DFT results

formula & case & method & N-Hf-N angle [degrees] \\
\hline
gaseous HfCp2(NH2)2⁺ & doublet, cation of: diamidobis(cyclopentadienyl)hafnium & ωB97X-D3(BJ) & 76 \\